Formula  Case  Functional  Remark  Result
*MoO2Br2 → *MoOBr2 + *O on NH*-precovered Mo(110), 7.1 NH* nm⁻²  surface cell area 1.12 nm²  harmonic transition-state theory on rev-vdW-DF2  this method missed its lab check on clean surfaces' barriers; the layer has a lower arrangement that the search missed; the layer rearranges into a higher form than its reference, and a lower one may exist; the search may have missed a lower arrangement of the layer; may be too fast, as any rise to the separated fragments isn't counted  log10 of the reactive uptake coefficient at 300 °C, excluding site blocking by the layer 0.0
HCOOH(ads) → CHOH(ads) + O(ads) on Ir(111) at a F precoverage of 11.6 nm⁻²  surface cell area 1.03 nm²  harmonic transition-state theory on r²SCAN+rVV10//rev-vdW-DF2  the same calculation in rev-vdW-DF2 missed its lab check on clean surfaces' barriers; any barrier to entering the layer is left out  log10 of the reactive uptake coefficient at 300 °C, excluding site blocking by the layer -3.6
reaction HCOOH* → HCO* + OH* on Ru(0001) precovered with 1.3 PhEt per nm²  1.59 nm² cell, PhEt: ethylbenzene  harmonic transition-state theory on optB88-vdW//rev-vdW-DF2  the same calculation in rev-vdW-DF2 missed its lab check on clean surfaces' barriers; any barrier to entering the layer is left out  log10 of the reactive uptake coefficient at 300 °C, excluding site blocking by the layer 0.0
loss of one H atom from adsorbed Si3H8 to the Co/Si-terminated CoSi(100) surface, leaving SiH3SiH2SiH2* and H*  -  harmonic transition-state theory on r²SCAN+rVV10//rev-vdW-DF2  the same calculation in rev-vdW-DF2 missed its lab check on barriers; it probably has a faster way to split; no saddle was found on the path; the slab's lower magnetic state isn't used  base-10 logarithm of the reactive sticking coefficient at 300 °C 0.0
reaction AlCpI2* → AlI2* + (Cp)* on Al/Co-terminated CoAl(110)  -  harmonic transition-state theory on optB88-vdW//rev-vdW-DF2  the same calculation in rev-vdW-DF2 missed its lab check on barriers; the barrier may be far too high, as the path may not begin at the reactant's lowest pose; only an estimate, as no saddle converged  base-10 logarithm of the reactive sticking coefficient at 300 °C 0.0
reaction Rh(cod)(Cp)* → Rh(cyclo[CCHCHCHCH])(cod)* + H* on Rh(111) precovered with 5.1 O per nm²  1.57 nm² cell, cod: 1,5-cyclooctadiene  harmonic transition-state theory on rev-vdW-DF2  this method missed its lab check on clean surfaces' barriers; the barrier may be too high, as the path starts above the reactants' lowest state; any barrier to entering the layer is left out; may be too fast, as any rise to the separated fragments isn't counted  log10 of the reactive uptake coefficient at 300 °C, excluding site blocking by the layer 0.0
decomposition of SiH4* into SiH3* and H* over Si-terminated C54 TiSi2(111) with CH3CH(CH3)O preadsorbed at 4.4 × 10¹⁴ cm⁻²  surface cell area 1.36 nm²  harmonic transition-state theory on rev-vdW-DF2  this method missed its lab check on clean surfaces' barriers; the layer has a lower arrangement that the search missed; the surface itself rearranges; counts from the reactant's rearranged layer; the top may be too high, as its layer is in a higher form than the reactant's; the search may have missed a lower arrangement of the layer  log10 of the reactive uptake coefficient at 300 °C, excluding site blocking by the layer -7.9
reaction HCl* → Cl* + H* on Al-terminated θ-CuAl2(001) precovered with 5.5 Cl per nm²  surface cell area 1.46 nm²  harmonic transition-state theory on rev-vdW-DF2  this method missed its lab check on clean surfaces' barriers; any barrier to entering the layer is left out  log10 of the reactive uptake coefficient at 300 °C, excluding site blocking by the layer -2.4
SiF3CH3* → SiF2CH3* + F* on Si-terminated tetragonal MoSi2(112) with 14.5 F/nm² preadsorbed  surface cell area 1.24 nm²  harmonic transition-state theory on rev-vdW-DF2  this method missed its lab check on clean surfaces' barriers; the layer has a lower arrangement that the search missed; the surface itself rearranges; counts from the reactant's rearranged layer; the top may be too high, as its layer is in a higher form than the reactant's; may include a further rebuilding of the surface  log10 of the reactive uptake coefficient at 300 °C, excluding site blocking by the layer -22.3
loss of one H atom from adsorbed AlH2F to the Al/Ir-terminated IrAl(110) surface, leaving AlHF* and H*  -  harmonic transition-state theory on r²SCAN+rVV10//rev-vdW-DF2  the same calculation in rev-vdW-DF2 missed its lab check on barriers  base-10 logarithm of the reactive sticking coefficient at 300 °C 0.0
the reaction SiH3Cl* → SiH3* + Cl* on Si-terminated NiSi2(111) precovered with 3.3 (EtCp) per nm²  1.54 nm² cell  harmonic transition-state theory on RPBE//rev-vdW-DF2  the layer has a lower arrangement that the search missed; the barrier may be too high, as the path starts above the reactants' lowest state; the surface itself rearranges; the search may have missed a lower arrangement of the layer  log10 of the reactive uptake coefficient at 300 °C, excluding site blocking by the layer -22.0
reaction Ni(iPr-amd)2* → Ni(CH3CH(CH2)NC(CH3)NCH(CH3)CH3)(iPr-amd)* + H* on Al/Ni-terminated NiAl(110) precovered with 8.5 H per nm²  1.64 nm² cell, iPr-amd: N,N'-diisopropylacetamidinate  harmonic transition-state theory on rev-vdW-DF2  this method missed its lab check on clean surfaces' barriers; any barrier to entering the layer is left out; may be too fast, as any rise to the separated fragments isn't counted  log10 of the reactive uptake coefficient at 300 °C, excluding site blocking by the layer -9.3